Calculated properties

Task: estimate the DFT (PBEsol) result for Gd4SnPTe2 (space group Imma) (C2/m order with 62% unlike pairs).
Answer: degree of spin polarisation around E_F -85.04 %, Hill shear modulus 37.66 GPa, E_VRH 94.30 GPa, maximum zone-centre vibrational frequency of the computational cell 197.0 cm^-1, highest spin moment of any atom 6.955 μB and energy relative to the P2/m ordering with 46% unlike pairs 64.12 meV atom⁻¹

Task: estimate the MACE-MPA-0 (machine-learned potential) result for Ru3Rh (space group Pmm2).
Answer: formation energy 0.01 eV/atom